Computed values

tetragonal Mo4NbTa7 (space group I4/mmm, #139) by SevenNet-l3i5 (machine-learned potential) → transverse speed of sound in a polycrystal 1.530 km/s, elastic Debye temperature 199.8 K
Ca4PCl5 (space group C2/m), +1% uniaxial strain along [100] by LDA → calculated band gap 1.77 eV
tetragonal SnTaBa2O6 (space group P4/mmm, #123), +0.75% axial strain in the [110] direction by HISS → density of states within about 0.2 eV of the Fermi level 0.082 states/eV per atom, energy relative to the unstrained cell 0.573 meV/atom, uniaxial stress, positive in tension 1.804 GPa
hexagonal InZnTi4N2 (space group P-6m2, #187) by MACE-MPA-0 (machine-learned potential) → lowest optical phonon at the zone centre (negative if imaginary) 69.98 cm⁻¹
ZrMoN (space group P4/nmm) by HSE06 → formation energy -1.22 eV/atom
tetragonal In2Ti6O (space group P4/mmm, #123) by MACE-MPA-0 (machine-learned potential) → elastic constant C44 84.00 GPa, Poisson's ratio (Hill average) 0.321
ZrTaGaC (space group P-3m1) by MACE-MPA-0 (machine-learned potential) → formation energy -0.63 eV/atom
orthorhombic Sc4As3Se (space group Cmmm, #65) by r2SCAN → volume 20.5 Å³/atom
2H-CuYO2, external pressure of 10 GPa by PET-OMat-S (machine-learned potential) → volume 14.4 Å³/atom
rhombohedral TiSi3C4 (space group R3m, #160) by HSE06 → bulk modulus 214 GPa
tetragonal SnZn2Se4 (space group I-4, #82), external pressure of 6 GPa by r2SCAN → lowest optical phonon at the zone centre (negative if imaginary) 68.94 cm⁻¹, mean electronic relative permittivity 7.674, long-wavelength refractive index (mean over directions) 2.770
orthorhombic ZnSr2O3 (space group Immm, #71) by LDA → hole mass (harmonic mean over directions) 1.491 m_e